First-principles data

1. NaGaH3 [P21/c]: r²SCAN Bader partial charge averaged over Na sites 0.87 e, Bader partial charge averaged over Ga sites 0.66 e, Bader partial charge averaged over H sites -0.51 e
2. GdKGeS$_{4}$ [P2$_{1}$, no. 4]: r2SCAN+rVV10 n(K 3p) per atom summed over filled states 6.0, occupied K 3p band center relative to the valence band maximum -12.80 eV, n(Gd 5d) per atom summed over filled states 1.7, n(Gd 4f) per atom summed over filled states 7.1, occupied Gd 4f band center relative to the valence band maximum -4.19 eV, n(Ge 4s) per atom summed over filled states 1.1